Computed values

[DFT-HSE06] NiAs-type CuSn, Pd_Sn, 6.25% Pd: average DOS within approximately ±0.4 eV of the Fermi level = 0.299 states/eV per atom
[DFT-HSE06] Zr3FeSi3 (C2/m), Ga substituting for Si (next to 3 Fe), 1 in 18: average DOS within approximately ±0.4 eV of the Fermi level = 0.319 states/eV per atom
[optB88-vdW] PdTiGe (No. 157), Ta_Ti, 1 in 9: average DOS within approximately ±0.4 eV of the Fermi level = 0.630 states/eV per atom
[HISS] SnCu2SrSb2 (No. 164): average DOS within approximately ±0.4 eV of the Fermi level = 0.076 states/eV per atom
[DFT-r2SCAN] B11 AuTi, Ru_Ti, 1 in 16: average DOS within approximately ±0.4 eV of the Fermi level = 0.604 states/eV per atom
[DFT-PBEsol] Pd5AgZn4 (P4/mmm): average DOS within approximately ±0.4 eV of the Fermi level = 0.256 states/eV per atom
[DFT-r2SCAN] GaRh2LaGe (No. 107), Si_Ga, 1 in 5: average DOS within approximately ±0.4 eV of the Fermi level = 0.470 states/eV per atom
[DFT-r2SCAN] CdPdGd (No. 157), Ag_Pd (next to 6 Cd and 3 Gd), 1 in 9: average DOS within approximately ±0.4 eV of the Fermi level = 0.630 states/eV per atom, near-EF spin polarization = 7.75 %, net spin magnetization integrated over the cell = 67.21 μB, largest on-site spin moment = 6.901 μB
[DFT-PBEsol] Ga8Mg3Sr3 (No. 12), Zn_Ga (5-fold site), 1 in 16: average DOS within approximately ±0.4 eV of the Fermi level = 0.313 states/eV per atom
[rMS-RPBEl] MnAu5Al (P4/mmm): average DOS within approximately ±0.4 eV of the Fermi level = 0.319 states/eV per atom, largest on-site spin moment = 4.310 μB
[TASK] Ag6Eu2SrSi6 (No. 69): average DOS within approximately ±0.4 eV of the Fermi level = 0.956 states/eV per atom, near-EF spin polarization = 74.71 %, largest on-site spin moment = 6.457 μB
[r2SCAN+SOC] La2Pd2Cu (Immm): average DOS within approximately ±0.4 eV of the Fermi level = 0.712 states/eV per atom
[DFT-r2SCAN] VTi2ZrN4 (No. 166), C_N (next to 3 Ti and 3 Zr), 1 in 16: average DOS within approximately ±0.4 eV of the Fermi level = 0.429 states/eV per atom
[WC] B2 ruthenium monosilicide: average DOS within approximately ±0.4 eV of the Fermi level = 0.154 states/eV per atom
[DFT-HSE06] ZrTa3Nb4 (P4/mmm), neutral Zr vacancy, 32-atom cell: average DOS within approximately ±0.4 eV of the Fermi level = 0.995 states/eV per atom
[TM] W2Nb2S5Se3 (No. 6): average DOS within approximately ±0.4 eV of the Fermi level = 0.505 states/eV per atom
[r2SCAN+SOC] La2Pd4AgSb3 (P-4m2): average DOS within approximately ±0.4 eV of the Fermi level = 0.397 states/eV per atom
[DFT (LDA)] Fe4PdNi5 (Pmmm): average DOS within approximately ±0.4 eV of the Fermi level = 1.044 states/eV per atom, near-EF spin polarization = -26.09 %, largest on-site spin moment = 2.587 μB
[DFT-r2SCAN] Hf3WC4 (C2/m): average DOS within approximately ±0.4 eV of the Fermi level = 0.200 states/eV per atom
[OFR2] Ta3NiS6 (P6322): average DOS within approximately ±0.4 eV of the Fermi level = 0.432 states/eV per atom, near-EF spin polarization = 1.54 %, largest on-site spin moment = 0.972 μB
[r2SCAN+SOC] NbIr (Pmma), Zr substituting for Nb (site 1 of 2), 1 in 12: average DOS within approximately ±0.4 eV of the Fermi level = 0.857 states/eV per atom
[DFT (LDA)] Mo5NbCN5 (No. 6): average DOS within approximately ±0.4 eV of the Fermi level = 0.439 states/eV per atom
[DFT-PBEsol] Ag5Pt (No. 123), Vac_Ag^0 (site 3 of 3), 24-atom cell: average DOS within approximately ±0.4 eV of the Fermi level = 0.410 states/eV per atom
[DFT (LDA)] NiTiSi4 (No. 12), Ti_Ni^0, 36-atom cell: average DOS within approximately ±0.4 eV of the Fermi level = 0.373 states/eV per atom